DFT results

| Crystal | Symmetry | System | Method | Remark | Result |
|---|---|---|---|---|---|
| rhombohedral CsLaSe2 | R-3m | - | HSE03 | - | calculated band-gap energy 2.7 eV |
| tetragonal ordered Hf0.5Zr0.5RuP | P-4m2 | - | WC | - | calculated band-gap energy 0.0 eV |
| monoclinic ordered CsBeBr0.5Cl2.5 | Cm | - | GGA-PBEsol | - | me* 0.39 m₀ |
| tetragonal RaAuSeF | P4/nmm | -0.5% biaxial strain in the (110) plane | HSE06 | without LO-TO splitting | maximum zone-center phonon frequency (no LO-TO splitting) 245 cm-1 |